Calculated properties

PBEsol ΔSCF on r2SCAN+rVV10 geometries run on surface-hydroxylated (0001) α-Al2O3 (areal density of bridging OH = 15.3 nm⁻²), Al atom (in CH2Al; bonded to C, and to 3 O of the surface) of the adsorbed product of the step O-AlMe2* → O-Al(CH2)* + CH4 (earlier: AlMe3 monomer binds at O-H and loses Me as CH4), areal coverage of 0.73 per square nanometer (remark: its lab check passed, but had no case like this; its calibration, in a metal, may not carry over; the product may have lower forms) finished: Al 2p3/2 core-level binding energy (CLBE, from the surface's pre-adsorption vacuum level, aligned to one measured peak) = 76.59 eV
HSE06 ΔSCF on r2SCAN+rVV10 geometries run on bare AlN(10-10), surface Al atom (bonded to 3 N, and to N of the adsorbate; level with the adsorbate-free surface's top heavy atom) beside intact adsorbed Hf(NMe2)4, coverage 0.59 per nm² (remark: its lab check passed, but had no case like this; partly dissociated, with a bond stretched by over 18%; its calibration, in a metal, may not carry over) finished: Al 2p3/2 core-level binding energy (CLBE, from the surface's pre-adsorption vacuum level, aligned to one measured peak) = 78.01 eV
RPBE ΔSCF on r2SCAN+rVV10 geometries run on clean NiAl(110), surface Al atom (bonded to 6 Ni and 3 Al, and to Cl of the adsorbate; 0.1 Å above the adsorbate-free surface's top heavy atom) beside intact adsorbed WOCl4, areal coverage of 1.08 per square nanometer (remark: its lab check passed, but had no case like this; partly dissociated, with a bond stretched by over 18%; its calibration, in a metal, may not carry over) finished: Al 2p3/2 BE (vs. E_F, one-point calibration to experiment) = 72.90 eV
PBEsol ΔSCF on r2SCAN+rVV10 geometries run on clean Al(111) surface, surface Al atom (bonded to 9 Al, and to C of the adsorbate; 0.1 Å above the adsorbate-free surface's top heavy atom) beside reacted Mo(CO)6 (split into C6MoO5 (on Al) and O (on Al)), areal coverage of 0.91 per square nanometer (remark: its lab check passed, but had no case like this; other products may be lower) finished: Al 2p3/2 BE (vs. E_F, one-point calibration to experiment) = 72.47 eV, Al 2p3/2 core-level shift with respect to the substrate line = -0.18 eV